1. Ti4Pd (I4/mmm): GGA-PBEsol cell volume per atom 16.0 A^3/atom
2. Cr₂AgS₄ (C2/m): LDA total magnetic moment per atom 0.72 Bohr magnetons per atom